Zn3Ni7 (space group C2/m)
functional: r²SCAN
Bader volume averaged over Ni sites: 11.3 Å³
Bader volume averaged over Zn sites: 10.7 Å³

Pt2Y2Ca (space group P4/mbm)
functional: r²SCAN
Bader volume averaged over Ca sites: 16.6 Å³
Bader volume averaged over Y sites: 16.8 Å³
Bader volume averaged over Pt sites: 34.5 Å³

HgRb2I2F2 (space group I4/mmm)
functional: r²SCAN+rVV10
Bader volume averaged over Rb sites: 25.6 Å³
Bader volume averaged over Hg sites: 19.9 Å³
Bader volume averaged over I sites: 49.8 Å³
Bader volume averaged over F sites: 15.3 Å³

CsCuIBr6 (space group P1)
functional: r²SCAN+rVV10
Bader volume averaged over Cs sites: 38.5 Å³
Bader volume averaged over Cu sites: 14.9 Å³
Bader volume averaged over I sites: 31.0 Å³
Bader volume averaged over Br sites: 37.7 Å³

Ag2Sr2AsP (space group P-6m2)
functional: r²SCAN
Bader volume averaged over Sr sites: 19.0 Å³
Bader volume averaged over Ag sites: 23.5 Å³
Bader volume averaged over As sites: 30.4 Å³
Bader volume averaged over P sites: 29.3 Å³

CoScF5 (space group C2/c)
functional: r²SCAN+U
Bader volume averaged over Co sites: 9.8 Å³
Bader volume averaged over Sc sites: 8.2 Å³
Bader volume averaged over F sites: 15.3 Å³

InNi2Pr (space group Pmma)
functional: r²SCAN
Bader volume averaged over Pr sites: 21.1 Å³
Bader volume averaged over Ni sites: 14.4 Å³
Bader volume averaged over In sites: 25.7 Å³

C9H9NO3 (space group P-1)
functional: r²SCAN+rVV10
Bader volume averaged over C sites: 10.1 Å³
Bader volume averaged over H sites: 6.1 Å³
Bader volume averaged over O sites: 15.7 Å³
Bader volume averaged over N sites: 7.3 Å³

MgBa2S3 (space group Pnma)
functional: r²SCAN+rVV10
Bader volume averaged over Ba sites: 26.9 Å³
Bader volume averaged over Mg sites: 6.2 Å³
Bader volume averaged over S sites: 34.7 Å³

Pb3O4BF (space group Pbcm)
functional: r²SCAN+rVV10
Bader volume averaged over Pb sites: 23.7 Å³
Bader volume averaged over B sites: 1.6 Å³
Bader volume averaged over O sites: 14.3 Å³
Bader volume averaged over F sites: 15.6 Å³

Co2MnMg (space group P4/mmm)
functional: r²SCAN
Bader volume averaged over Mg sites: 5.4 Å³
Bader volume averaged over Mn sites: 11.5 Å³
Bader volume averaged over Co sites: 17.5 Å³

SrPtZn6 (space group P4/mmm)
functional: r²SCAN
Bader volume averaged over Sr sites: 19.2 Å³
Bader volume averaged over Pt sites: 23.7 Å³
Bader volume averaged over Zn sites: 18.0 Å³

BiPtMg3 (space group P2_1/m)
functional: r²SCAN
Bader volume averaged over Mg sites: 7.6 Å³
Bader volume averaged over Pt sites: 36.9 Å³
Bader volume averaged over Bi sites: 53.7 Å³

Cu2La5Sb (space group I4/mcm)
functional: r²SCAN
Bader volume averaged over La sites: 27.9 Å³
Bader volume averaged over Cu sites: 27.0 Å³
Bader volume averaged over Sb sites: 41.5 Å³

ZnRh4Nb5 (space group P4/mmm)
functional: r²SCAN
Bader volume averaged over Nb sites: 14.1 Å³
Bader volume averaged over Rh sites: 17.6 Å³
Bader volume averaged over Zn sites: 15.7 Å³

IrLi6RbO6 (space group R-3m)
functional: r²SCAN
Bader volume averaged over Rb sites: 21.1 Å³
Bader volume averaged over Li sites: 2.9 Å³
Bader volume averaged over Ir sites: 11.7 Å³
Bader volume averaged over O sites: 14.9 Å³